Simulation summary

| Crystal | Theory | Remark | Result |
|---|---|---|---|
| C2/m CuNbO3(021) on top of P4/nmm BaHCl(101) | r2SCAN+rVV10 with HSE06 band edges | - | hole barrier from CuNbO3 into BaHCl 0.994 eV; electron barrier from BaHCl into CuNbO3 -1.20 eV |
| P63/mmc BN(0001) on top of F-43m AlSb(110) | r2SCAN+rVV10 with HSE06 band edges | - | hole barrier from BN into AlSb -1.72 eV; electron barrier from AlSb into BN 2.25 eV |
| I4/mmm Bi2O2Se(103) on top of Pa-3 PtP2(110) | r2SCAN+rVV10 with HSE06 band edges | - | hole barrier from Bi2O2Se into PtP2 -0.618 eV; electron barrier from PtP2 into Bi2O2Se -1.43 eV |
| Pnna BiTaO4(010) on top of P-3m1 MgBe2N2(0001) | r2SCAN+rVV10 with HSE06 band edges | - | hole barrier from BiTaO4 into MgBe2N2 -2.00 eV; electron barrier from MgBe2N2 into BiTaO4 -3.22 eV |
| P-3m1 Cs2PtC2(10-10) on top of Fm-3m LiBr(100) | r2SCAN+rVV10 with HSE06 band edges | - | hole barrier from Cs2PtC2 into LiBr 5.06 eV; electron barrier from LiBr into Cs2PtC2 0.440 eV |
| P63/mmc MoSe2(0001) on top of Fm-3m Rb2O(111) | r2SCAN+rVV10 with HSE06 band edges | - | hole barrier from MoSe2 into Rb2O -0.102 eV; electron barrier from Rb2O into MoSe2 -1.45 eV |
| Pnnm FeP2(010) on top of Imma MgB7(011) | r2SCAN+rVV10 with HSE06 band edges | - | hole barrier from FeP2 into MgB7 -0.408 eV; electron barrier from MgB7 into FeP2 -0.946 eV |
| P63/mmc LaSeF(10-10) on top of P4mm BaTiO3(110), coincidence cell 3 | r2SCAN+rVV10 with HSE06 band edges | - | hole barrier from LaSeF into BaTiO3 2.10 eV; electron barrier from BaTiO3 into LaSeF 1.27 eV |
| P21/m Bi2In4S9(001) on top of F-43m TbNiSb(110) | r2SCAN+rVV10 with HSE06 band edges | 4f levels left out | hole barrier from Bi2In4S9 into TbNiSb -1.49 eV; electron barrier from TbNiSb into Bi2In4S9 0.372 eV |
| R-3m Ge4As2Te7(0001) on R-3c Al2O3(0001) | r2SCAN+rVV10 with HSE06 band edges | - | hole barrier from Ge4As2Te7 into Al2O3 2.12 eV |
| Fm-3m NaBr(100) on top of Fd-3m Si(110), coincidence cell 2 | r2SCAN+rVV10 with HSE06 band edges | - | hole barrier from NaBr into Si -2.96 eV; electron barrier from Si into NaBr 1.26 eV |
| P63mc AlN(10-10) on top of Pn-3m Cu2O(111) | r2SCAN+rVV10 with HSE06 band edges | - | hole barrier from AlN into Cu2O -1.38 eV; electron barrier from Cu2O into AlN 2.31 eV |